Computed values

With DD-PBE0 on HSE06 geometries, we obtain for the H-Sn pair (H_i–Sn_Si) in diamond cubic elemental silicon (space group Fd-3m) (charge 0, spin 1/2, about C3v symmetry, nucleus: Si with 3 Si at 2.34 to 2.35 Å and 1 Sn at 2.55 Å, 2.55 Å from the atom with the most spin, mean of 3 alike) (remark: this charge is never the stable one; sensitive to the k-mesh) a net spin on the atom (in its Voronoi cell) of 0.034 electrons.